DFT results

According to r2SCAN's bands fitted to HSE06's (with spin-orbit coupling), Bi4CoRh3Te4 (space group R3) (temperature: 600, bands: hse06, carriers: holes, doping: 19) has a band gap of the bands used, in HSE06 with spin-orbit coupling of 0.28 eV.

At the r2SCAN's bands fitted to HSE06's (with spin-orbit coupling) level, Ba₃Al₂Sb₄ (space group C2/c, #15) (temperature: 900, bands: hse06, carriers: holes, doping: 19) shows a band gap of the bands used, in HSE06 with spin-orbit coupling of 1.12 eV.

According to r2SCAN's bands fitted to HSE06's (with spin-orbit coupling), IrZnGa2 (space group P42nm) (temperature: 600, bands: hse06, carriers: holes, doping: 19) has a band gap of the bands used, in HSE06 with spin-orbit coupling of 0.52 eV.

According to r2SCAN's bands fitted to HSE06's (with spin-orbit coupling), Ag₃Sn₂Ge₃P₆ (space group I4̄3m, #217) (temperature: 900, bands: hse06, carriers: electrons, doping: 19) has a band gap of the bands used, in HSE06 with spin-orbit coupling of 0.46 eV.

According to r2SCAN's bands fitted to HSE06's (with spin-orbit coupling), Li₅SrMgBi₂Sb (space group R3m, #160) (temperature: 600, bands: hse06, carriers: electrons, doping: 19) has a band gap of the bands used, in HSE06 with spin-orbit coupling of 0.61 eV.

According to r2SCAN's bands fitted to HSE06's (with spin-orbit coupling), Mg3Sb2 (space group P-3m1) has a band gap of the bands used, in HSE06 with spin-orbit coupling of 0.48 eV.

At the r2SCAN's bands fitted to HSE06's (with spin-orbit coupling) level, ZrI2 (space group Pmn21) (temperature: 900, bands: hse06, carriers: holes, doping: 19) shows a band gap of the bands used, in HSE06 with spin-orbit coupling of 0.70 eV.

According to r2SCAN's bands fitted to HSE06's (with spin-orbit coupling), CdZnGe₂As₄ (space group I4̄, #82) has a band gap of the bands used, in HSE06 with spin-orbit coupling of 0.66 eV.

At the r2SCAN's bands fitted to HSE06's (with spin-orbit coupling) level, Ag₂CdSiTe₄ (space group I4̄2m, #121) (temperature: 300, bands: hse06, carriers: holes, doping: 19) shows a band gap of the bands used, in HSE06 with spin-orbit coupling of 0.90 eV.

At the r2SCAN's bands fitted to HSE06's (with spin-orbit coupling) level, BaHgGeSe4 (space group Ama2) shows a band gap of the bands used, in HSE06 with spin-orbit coupling of 2.09 eV.

At the r2SCAN's bands fitted to HSE06's (with spin-orbit coupling) level, Cu₂HgSiTe₂S₂ (space group C2, #5) shows a band gap of the bands used, in HSE06 with spin-orbit coupling of 0.96 eV.

At the r2SCAN's bands fitted to HSE06's (with spin-orbit coupling) level, ZrSn2Se4 (space group Pbam) shows a band gap of the bands used, in HSE06 with spin-orbit coupling of 0.99 eV.